1. Ra₂LuSbO₆ (space group Fm3̄m), neutral vacant O site, 30-atom cell: r²SCANh computed widest DOS gap near the Fermi level EF 2.676 eV, computed HOMO-LUMO gap 2.676 eV
2. Mn2PdN (space group C2/m), P substituting for N, 1 in 8: HSE12s total spin magnetic moment of the cell 0.876 Bohr magnetons, max. atomic spin moment ms 3.905 Bohr magnetons
3. Sc6RuCo (space group I4/mmm): HISS electronic DOS in a window of about ±0.4 eV centered on the Fermi energy 0.450 states/eV per atom, spin polarization P close to the Fermi level 75.27 %, max. atomic spin moment ms 1.612 Bohr magnetons
4. Ba₂Pd₆BSb (space group C2/m), neutral vacant Pd site, 30-atom cell: HSE06 (remark: doubtful: the average over energy may be far from the value at the Fermi level itself, and can even change the other way) electronic DOS in a window of about ±0.4 eV centered on the Fermi energy 0.376 states/eV per atom
5. MgLaGa2Al (space group I-4m2), (100) surface, 4.3 Å film: LDA electronic DOS in a window of about ±0.2 eV centered on the Fermi energy 0.642 states/eV per atom
6. MoRh2 (space group Pnma), (100) surface, 4.7 Å film: PBEsol electronic DOS in a window of about ±0.2 eV centered on the Fermi energy 1.135 states/eV per atom
7. gamma-Ti₃O₅, Hf incorporated on the Ti sublattice (site 2 of 2), 1 in 12: PBEsol electronic DOS in a window of about ±0.4 eV centered on the Fermi energy 0.648 states/eV per atom
8. Rh-Ni-Cu compound RhNiCu₂ (space group C2/m): r²SCAN electronic DOS in a window of about ±0.2 eV centered on the Fermi energy 1.157 states/eV per atom, ⟨vF⟩ 2.819 10⁵ m/s, Hill-averaged shear modulus GH 76.40 GPa, VRH-averaged elastic modulus E 204.0 GPa, Poisson's ratio (Hill) 0.335, longitudinal sound velocity vl (polycrystalline) 5.516 km/s
9. InGa3N4 (space group P3m1), Cd substituting for Ga (site 3 of 6), 1 in 18: PBEsol substitutional energy 3.4 eV
10. As₂SSe₂ (space group P1̄), neutral S-on-As antisite (next to 3 Se), 50-atom cell, from the pure elements: PBEsol+D3(BJ) (remark: doubtful: it includes the strain energy of another functional's geometry) formation energy 0.1 eV
11. Mg2STe (space group I-42d), (110) surface, 10.7 Å film: HSE06 computed band gap 3.4 eV
12. ScNi2P2 (space group P-3m1), Nb substituting for Sc, 1 in 6: AM05 (remark: doubtful: it includes the strain energy of another functional's geometry) substitutional energy 0.9 eV